crystal & symmetry & case & method & remark & result \\
\hline
Nb$_{4}$Ag$_{3}$ & P6/mmm, no. 191 & - & PBEsol+DMFT & - & calculated band gap 0.00 eV \\
Tl$_{5}$F$_{3}$Br$_{2}$ & C2/m, no. 12 & O$_\text{F}$ defect (4-fold site), 1/9 substitution & DSH & - & calculated gap between filled and empty levels 1.957 eV; net spin moment of the cell 1 μB; largest spin moment on one atom 0.432 μB \\
ZnCdSn$_{2}$As$_{3}$Sb & P1, no. 1 & - & HSE06 hybrid DFT & - & calculated band gap 0.32 eV \\
(10$\bar{1}$0) LiAuH$_{2}$ surface & R$\bar{3}$m, no. 166 & d$_{slab}$ = 9.1 Å & DFT (PBEsol) & doubtful & work function 4.14 eV \\
Heusler ZrAu$_{2}$In & Fm$\bar{3}$m, no. 225 & neutral H$_\text{i}$ defect, 32 atoms/cell & HSE06 hybrid DFT & - & density of states within about 0.4 eV of the Fermi level 0.292 states/eV per atom \\
Hf$_{5}$IrGa$_{2}$ & Fmmm, no. 69 & neutral Xe$_\text{i}$ defect, 32 atoms/cell & DFT (PBEsol) & - & density of states within about 0.4 eV of the Fermi level 0.880 states/eV per atom \\
Ta4In & I4/m & (001) surface, 3.5 Å film & HSE06 hybrid DFT & doubtful & density of states within about 0.2 eV of the Fermi level 0.729 states/eV per atom \\
ScHf$_{2}$NbO$_{8}$ & I$\bar{4}$, no. 82 & neutral V$_\text{Hf}$ defect (4-fold site), 24 atoms/cell & DFT-LDA & - & calculated widest gap near the Fermi level 2.494 eV; calculated gap between filled and empty levels 0.000 eV \\
Pd$_{2}$CuAl$_{4}$ & P4/mmm, no. 123 & - & DFT (PBEsol) & - & density of states within about 0.4 eV of the Fermi level 0.301 states/eV per atom \\
MnNi4Si6 & I-42m & - & r2SCAN+rVV10 & - & net magnetic moment 0.36 μB/atom \\
(1 1 0) Cs$_{2}$KRhCl$_{6}$ surface & Fm$\bar{3}$m, no. 225 & d$_{slab}$ = 14.9 Å & HISS+SOC & doubtful: it includes the strain energy of another functional's geometry & surface energy 0.20 J/m2 \\
Fe3C & P6322 & neutral Fe vacancy, 24-atom cell & r2SCAN meta-GGA & - & mean outward shift of the defect site's first shell of neighbours -0.036 Å; largest shift of a host atom 0.129 Å \\